First-principles data

When Y5In2Ga2 in Cmce is calculated with r2SCAN, the bare intraband plasma frequency ħω_p is 1.95 eV, the minimum unscreened ħω_p over polarizations is 1.64 eV, the lowest plasmon energy is 12.89 eV, the LSPR quality factor −ε′/ε″ (λ = 633 nm) is 0.29, the solar energy absorption of an opaque layer is 45 % and the luminous transmittance of a 10 nm thick film is 37 %. We ran r²SCAN+rVV10 on ordered Sr₀.₅Ca₁.₅Pd in C2/m and found that its bare intraband plasma frequency ħω_p is 2.87 eV, its minimum unscreened ħω_p over polarizations is 2.72 eV, its lowest plasmon energy is 8.52 eV, its LSPR quality factor −ε′/ε″ (λ = 633 nm) is 0.93, its solar energy absorption of an opaque layer is 37 % and its luminous transmittance of a 10 nm thick film is 55 %. When Mg3Ni2Ga3 in Cmcm is calculated with r2SCAN, the bare intraband plasma frequency ħω_p is 5.57 eV, the minimum unscreened ħω_p over polarizations is 4.15 eV, the lowest plasmon energy is 14.10 eV, the LSPR quality factor −ε′/ε″ (λ = 633 nm) is 0.74, the solar energy absorption of an opaque layer is 30 % and the luminous transmittance of a 10 nm thick film is 29 %. When HfTi5 in P-62m is calculated with r2SCAN, the bare intraband plasma frequency ħω_p is 3.33 eV, the lowest plasmon energy is 9.41 eV, the LSPR quality factor −ε′/ε″ (λ = 633 nm) is 0.00, the solar energy absorption of an opaque layer is 40 %, the luminous transmittance of a 10 nm thick film is 16 % and the energy width ΔE of the hyperbolic window is 0.00 eV. We ran r2SCAN on Pt5In3 in Cmmm and found that its bare intraband plasma frequency ħω_p is 4.83 eV, its minimum unscreened ħω_p over polarizations is 3.54 eV, its solar energy absorption of an opaque layer is 41 %, its luminous transmittance of a 10 nm thick film is 18 %, its energy width ΔE of the hyperbolic window is 0.00 eV and its mean interband ε″ (800–2500 nm) is 29. When Ca₂Au₂Sn₃ in C2/m is calculated with r2SCAN, the bare intraband plasma frequency ħω_p is 5.27 eV, the minimum unscreened ħω_p over polarizations is 4.27 eV, the lowest plasmon energy is 12.19 eV, the LSPR quality factor −ε′/ε″ (λ = 633 nm) is 0.49, the solar energy absorption of an opaque layer is 34 % and the luminous transmittance of a 10 nm thick film is 28 %. When Ni3Sn-type La₃Al in P6₃/mmc is calculated with r2SCAN, the bare intraband plasma frequency ħω_p is 3.49 eV, the minimum unscreened ħω_p over polarizations is 2.89 eV, the LSPR quality factor −ε′/ε″ (λ = 633 nm) is 0.36, the solar energy absorption of an opaque layer is 35 %, the luminous transmittance of a 10 nm thick film is 18 % and the mean interband ε″ (800–2500 nm) is 41. We ran r2SCAN on SrAl₁₂ in I4/mmm and found that its bare intraband plasma frequency ħω_p is 7.27 eV, its minimum unscreened ħω_p over polarizations is 6.97 eV, its lowest plasmon energy is 14.56 eV, its LSPR quality factor −ε′/ε″ (λ = 633 nm) is 1.3, its solar energy absorption of an opaque layer is 15 % and its luminous transmittance of a 10 nm thick film is 9 %. We ran r2SCAN on LaNiAg₂ in Cmcm and found that its bare intraband plasma frequency ħω_p is 3.60 eV, its minimum unscreened ħω_p over polarizations is 2.44 eV, its lowest plasmon energy is 10.24 eV, its LSPR quality factor −ε′/ε″ (λ = 633 nm) is 0.02, its solar energy absorption of an opaque layer is 42 % and its luminous transmittance of a 10 nm thick film is 28 %. When ScRhGa in Pnma is calculated with r2SCAN, the bare intraband plasma frequency ħω_p is 3.38 eV, the minimum unscreened ħω_p over polarizations is 2.76 eV, the lowest plasmon energy is 14.60 eV, the solar energy absorption of an opaque layer is 45 %, the luminous transmittance of a 10 nm thick film is 24 % and the energy width ΔE of the hyperbolic window is 0.00 eV. We ran r2SCAN on NbNiRh in Amm2 and found that its bare intraband plasma frequency ħω_p is 2.50 eV, its minimum unscreened ħω_p over polarizations is 1.90 eV, its lowest plasmon energy is 11.53 eV, its solar energy absorption of an opaque layer is 40 %, its luminous transmittance of a 10 nm thick film is 14 % and its energy width ΔE of the hyperbolic window is 0.00 eV. We ran r2SCAN on Mg₄Ag₃Ga₄ in C2/m and found that its bare intraband plasma frequency ħω_p is 6.50 eV, its minimum unscreened ħω_p over polarizations is 4.22 eV, its lowest plasmon energy is 11.39 eV, its LSPR quality factor −ε′/ε″ (λ = 633 nm) is 0.66, its solar energy absorption of an opaque layer is 23 % and its luminous transmittance of a 10 nm thick film is 15 %.